Calculated properties

Mg2CuAgSb2 (magnesium copper silver antimonide) in P-4m2, tetragonal / PET-OMAD-S (machine-learned potential) / shear modulus (Hill average): 25.75 GPa / Young's modulus (Hill average): 68.35 GPa / highest zone-centre vibration of the computed cell: 222.4 cm⁻¹ / energy of mixing from MgAgSb and MgCuSb in the F-43m structure: 4.252 meV/atom / Poisson's ratio (Hill average): 0.327 / longitudinal speed of sound in a polycrystal: 4.053 km/s
ordered ZnS0.5Se0.5 in P3m1, trigonal / DFT-HSE06 / calculated smallest direct gap: 2.683 eV
AlIn3P3As in Pm, monoclinic / DFT-r2SCAN / mean distance from the In site to its 4 nearest neighbours: 2.567 Å
Hf-Ag-Cu compound Hf4AgCu in P4/mmm, tetragonal / DFT-HSE06 / density of states within about 0.4 eV of the Fermi level: 0.371 states/eV per atom
K2ZrH6 (potassium zirconium hydride) in P-62m, hexagonal / DFT-r2SCAN / formation energy: -0.43 eV/atom
LaAgTe2 (lanthanum silver telluride) in P212121, orthorhombic / N12 (remark: doubtful) / mean electron effective mass: 0.88 m_e
Mg-La-Y compound MgLaY in I4mm, tetragonal, applied [110]–[001] shear of +2.25% / DFT-PBEsol / lowest optical phonon at the zone centre (negative if imaginary): 60.52 cm⁻¹
TaPdSi (tantalum palladium silicide) in P-62m, hexagonal / DFT-r2SCAN / density of states within about 0.2 eV of the Fermi level: 0.765 states/eV per atom
BaFe2PAs in I4mm, tetragonal, -0.75% [100] uniaxial strain / DFT-r2SCAN / density of states within about 0.2 eV of the Fermi level: 0.557 states/eV per atom / energy relative to the unstrained cell: 0.469 meV/atom / uniaxial stress, positive in tension: -1.101 GPa
Hf-Cu-Ag compound Hf3Cu2Ag in Cmm2, orthorhombic / DFT-PBEsol / density of states within about 0.4 eV of the Fermi level: 0.515 states/eV per atom / shear modulus (Hill average): 59.59 GPa / Young's modulus (Hill average): 156.1 GPa / highest zone-centre vibration of the computed cell: 184.2 cm⁻¹ / energy of mixing from HfCu and HfAg in the P4/nmm structure: 19.58 meV/atom / Poisson's ratio (Hill average): 0.310
W-Al compound W3Al2 in P4/mbm, tetragonal, fixed Ta3Al2 cell / MS0 / density of states within about 0.2 eV of the Fermi level: 0.769 states/eV per atom
ScInS3 in Cmc21 / r2SCAN+D3(BJ)-ATM+SOC / formation energy: -1.52 eV/atom
Pt-Cu compound Pt3Cu2 in R-3m, rhombohedral / DFT-PBEsol (remark: without LO-TO splitting) / highest zone-center phonon frequency: 246 cm-1
Ca2LaNbO6 (calcium lanthanum niobium oxide) in R3, rhombohedral, under 4 GPa pressure / DFT-r2SCAN / calculated smallest direct gap: 4.345 eV
Ga3AlSb3N in Pmm2, orthorhombic / DFT-r2SCAN / volume: 23.0 Å³/atom
Ta5NbCN2 in P3m1, trigonal / DFT-r2SCAN / phonon-limited resistivity at 300 K: 32.7 μΩ cm
ClF (chlorine monofluoride) in P21/c, monoclinic, under 1.5 GPa pressure / HSE06+D3 / lowest optical phonon at the zone centre (negative if imaginary): 55.76 cm⁻¹
Mg2CuAlSe4 (magnesium copper aluminum selenide) in I-42m, tetragonal, biaxially strained by -1.5% in the (100) plane / DFT-PBEsol / calculated band gap: 1.40 eV
Co2AlGe2 in P-3m1 / vdW-DF2 (remark: without LO-TO splitting) / highest zone-center phonon frequency: 289 cm-1
Ca2MgN2 (calcium magnesium nitride) in C2/m, monoclinic / DFT-PBEsol / volume: 17.0 Å³/atom
NbTiSiGe3 in C2 / DFT-r2SCAN / electron-phonon coupling constant λ: 0.292 / electrons' mean free path at 300 K: 12.27 nm
Al-Mo-W-Co compound Al6MoWCo4 in I4/mmm, tetragonal / DFT (LDA) (remark: doubtful: it includes the strain energy of another functional's geometry) / formation energy: -0.43 eV/atom
Cd2Mg2SSe3 in P3m1, trigonal / DFT-HSE06 / calculated smallest direct gap: 2.249 eV
ZrHf2SSe5 in P3m1, trigonal, -1% [11-20] uniaxial strain / rVV10 / energy relative to the unstrained cell: 0.861 meV/atom / uniaxial stress, positive in tension: -1.095 GPa